Simulation summary

formula & symmetry & case & theory & remark & mean electronic relative permittivity & long-wavelength refractive index (mean over directions) \\
\hline
GaAl3P2Sb2 & P-4m2 & +2% uniaxial strain along [001], other dimensions held & r2SCAN meta-GGA & doubtful & 9.806 & 3.131 \\